We ran PBEsol+DMFT on TiNbMoGa (P4mm) and found that its largest long-lived d-shell local moment in the paramagnetic state is 0.103 Bohr magnetons, its highest instantaneous on-site magnetic moment of the d electrons is 1.738 Bohr magnetons and its quasiparticle mass renormalization is 1.111.

When Mn3Ge (I4/mmm) ((100) in-plane biaxial strain of +1%, no out-of-plane cell relaxation) is calculated with PBEsol+DMFT (remark: not the ground state), the largest long-lived d-shell local moment in the paramagnetic state is 2.107 Bohr magnetons and the highest instantaneous on-site magnetic moment of the d electrons is 2.689 Bohr magnetons.

When CaScRh2 (P4/mmm) is calculated with PBEsol+DMFT, the largest long-lived d-shell local moment in the paramagnetic state is 0.043 Bohr magnetons, the highest instantaneous on-site magnetic moment of the d electrons is 1.082 Bohr magnetons and the quasiparticle mass renormalization is 1.053.

We ran PBEsol+DMFT on TiWIrAl3 (Amm2) and found that its largest long-lived d-shell local moment in the paramagnetic state is 0.078 Bohr magnetons, its highest instantaneous on-site magnetic moment of the d electrons is 1.572 Bohr magnetons and its quasiparticle mass renormalization is 1.037.

We ran PBEsol+DMFT on La3MoO6 (R-3) (remark: not the ground state) and found that its largest long-lived d-shell local moment in the paramagnetic state is 2.791 Bohr magnetons and its highest instantaneous on-site magnetic moment of the d electrons is 2.958 Bohr magnetons.

We ran PBEsol+DMFT on η-Mn3N2 (I4/mmm) (+3% biaxial strain in the (001) plane, other dimensions held) and found that its largest long-lived d-shell local moment in the paramagnetic state is 4.391 Bohr magnetons and its highest instantaneous on-site magnetic moment of the d electrons is 4.467 Bohr magnetons.

We ran PBEsol+DMFT on RuWO4 (I41md) and found that its largest long-lived d-shell local moment in the paramagnetic state is 0.000 Bohr magnetons and its highest instantaneous on-site magnetic moment of the d electrons is 1.248 Bohr magnetons.

We ran PBEsol+DMFT on TaW4Ti (Cmm2) and found that its largest long-lived d-shell local moment in the paramagnetic state is 0.256 Bohr magnetons, its highest instantaneous on-site magnetic moment of the d electrons is 1.639 Bohr magnetons and its quasiparticle mass renormalization is 1.093.

When Co3Cu (P4/mmm) is calculated with PBEsol+DMFT, the largest long-lived d-shell local moment in the paramagnetic state is 0.935 Bohr magnetons, the highest instantaneous on-site magnetic moment of the d electrons is 1.650 Bohr magnetons and the quasiparticle mass renormalization is 2.530.

When CoTi (P4/mmm) (with the lattice vectors of CoMn) is calculated with PBEsol+DMFT, the largest long-lived d-shell local moment in the paramagnetic state is 0.310 Bohr magnetons, the highest instantaneous on-site magnetic moment of the d electrons is 1.649 Bohr magnetons and the quasiparticle mass renormalization is 1.422.

We ran PBEsol+DMFT on Sc3RuGa3Ge2 (P-62m) and found that its largest long-lived d-shell local moment in the paramagnetic state is 0.042 Bohr magnetons, its highest instantaneous on-site magnetic moment of the d electrons is 1.438 Bohr magnetons and its quasiparticle mass renormalization is 1.020.

We ran PBEsol+DMFT on HfNbCSb (P63mc) and found that its largest long-lived d-shell local moment in the paramagnetic state is 0.086 Bohr magnetons, its highest instantaneous on-site magnetic moment of the d electrons is 1.702 Bohr magnetons and its quasiparticle mass renormalization is 1.042.

We ran PBEsol+DMFT on Ti2WIn (P4/mmm) (uniaxial strain ε = +1% along [110]) and found that its largest long-lived d-shell local moment in the paramagnetic state is 0.060 Bohr magnetons, its highest instantaneous on-site magnetic moment of the d electrons is 1.613 Bohr magnetons and its quasiparticle mass renormalization is 1.115.

We ran PBEsol+DMFT on SrPd2Ge2 (I4/mmm) and found that its largest long-lived d-shell local moment in the paramagnetic state is 0.000 Bohr magnetons, its highest instantaneous on-site magnetic moment of the d electrons is 0.708 Bohr magnetons and its quasiparticle mass renormalization is 1.012.

When LaCo2B2 (I4/mmm) ((001) plane strained biaxially by -2%) is calculated with PBEsol+DMFT, the largest long-lived d-shell local moment in the paramagnetic state is 0.074 Bohr magnetons, the highest instantaneous on-site magnetic moment of the d electrons is 1.413 Bohr magnetons and the quasiparticle mass renormalization is 1.155.

We ran PBEsol+DMFT on Ta3V3Se4 (Amm2) and found that its largest long-lived d-shell local moment in the paramagnetic state is 0.442 Bohr magnetons, its highest instantaneous on-site magnetic moment of the d electrons is 1.930 Bohr magnetons and its quasiparticle mass renormalization is 1.279.

When hexagonal niobium diboride is calculated with PBEsol+DMFT, the largest long-lived d-shell local moment in the paramagnetic state is 0.073 Bohr magnetons, the highest instantaneous on-site magnetic moment of the d electrons is 1.677 Bohr magnetons and the quasiparticle mass renormalization is 1.062.

When TaNb2Co6Ga3 (Immm) is calculated with PBEsol+DMFT, the largest long-lived d-shell local moment in the paramagnetic state is 0.557 Bohr magnetons, the highest instantaneous on-site magnetic moment of the d electrons is 1.697 Bohr magnetons and the quasiparticle mass renormalization is 1.997.

When Nb2PtAu (P4/mmm) is calculated with PBEsol+DMFT, the largest long-lived d-shell local moment in the paramagnetic state is 0.101 Bohr magnetons, the highest instantaneous on-site magnetic moment of the d electrons is 1.738 Bohr magnetons and the quasiparticle mass renormalization is 1.094.

When V2Co3 (I4/mmm) (at 4 GPa) is calculated with PBEsol+DMFT, the largest long-lived d-shell local moment in the paramagnetic state is 0.459 Bohr magnetons, the highest instantaneous on-site magnetic moment of the d electrons is 1.880 Bohr magnetons and the quasiparticle mass renormalization is 1.635.

When Ni5SbTe2 (I4/mmm) (at 2 GPa) is calculated with PBEsol+DMFT, the largest long-lived d-shell local moment in the paramagnetic state is 0.087 Bohr magnetons, the highest instantaneous on-site magnetic moment of the d electrons is 0.981 Bohr magnetons and the quasiparticle mass renormalization is 1.364.

When Tl2PdCl3Br (Amm2) is calculated with PBEsol+DMFT, the largest long-lived d-shell local moment in the paramagnetic state is 0.000 Bohr magnetons and the highest instantaneous on-site magnetic moment of the d electrons is 0.807 Bohr magnetons.

When TiSi2C3 (Imm2) is calculated with PBEsol+DMFT, the largest long-lived d-shell local moment in the paramagnetic state is 0.009 Bohr magnetons and the highest instantaneous on-site magnetic moment of the d electrons is 1.427 Bohr magnetons.

When Nb4Si3GeS4 (I-42m) is calculated with PBEsol+DMFT, the largest long-lived d-shell local moment in the paramagnetic state is 0.097 Bohr magnetons, the highest instantaneous on-site magnetic moment of the d electrons is 1.689 Bohr magnetons and the quasiparticle mass renormalization is 1.088.

When L12 trinickel aluminide ((001) plane strained biaxially by +1.6%) is calculated with PBEsol+DMFT, the largest long-lived d-shell local moment in the paramagnetic state is 0.166 Bohr magnetons, the highest instantaneous on-site magnetic moment of the d electrons is 1.007 Bohr magnetons and the quasiparticle mass renormalization is 1.679.

We ran PBEsol+DMFT on ZrTiBSe (P-6m2) and found that its largest long-lived d-shell local moment in the paramagnetic state is 0.111 Bohr magnetons, its highest instantaneous on-site magnetic moment of the d electrons is 1.554 Bohr magnetons and its quasiparticle mass renormalization is 1.095.

We ran PBEsol+DMFT on Nb6As5P (P-62m) and found that its largest long-lived d-shell local moment in the paramagnetic state is 0.000 Bohr magnetons, its highest instantaneous on-site magnetic moment of the d electrons is 1.727 Bohr magnetons and its quasiparticle mass renormalization is 1.102.

We ran PBEsol+DMFT on Sr2AgCuS4 (C2/m) and found that its largest long-lived d-shell local moment in the paramagnetic state is 0.000 Bohr magnetons and its highest instantaneous on-site magnetic moment of the d electrons is 0.566 Bohr magnetons.

We ran PBEsol+DMFT on Rh2GaB2 (I4/mmm) and found that its largest long-lived d-shell local moment in the paramagnetic state is 0.052 Bohr magnetons, its highest instantaneous on-site magnetic moment of the d electrons is 1.229 Bohr magnetons and its quasiparticle mass renormalization is 1.067.

When HfTa3Nb2Au2 (I4mm) is calculated with PBEsol+DMFT, the largest long-lived d-shell local moment in the paramagnetic state is 0.089 Bohr magnetons, the highest instantaneous on-site magnetic moment of the d electrons is 1.701 Bohr magnetons and the quasiparticle mass renormalization is 1.023.

When ordered Mo0.25W0.75 (Immm) ((010) plane strained biaxially by -2%) is calculated with PBEsol+DMFT, the largest long-lived d-shell local moment in the paramagnetic state is 0.000 Bohr magnetons, the highest instantaneous on-site magnetic moment of the d electrons is 1.709 Bohr magnetons and the quasiparticle mass renormalization is 1.025.

When HfRh4Zn2Si (P4/mmm) is calculated with PBEsol+DMFT, the largest long-lived d-shell local moment in the paramagnetic state is 0.027 Bohr magnetons, the highest instantaneous on-site magnetic moment of the d electrons is 1.137 Bohr magnetons and the quasiparticle mass renormalization is 1.059.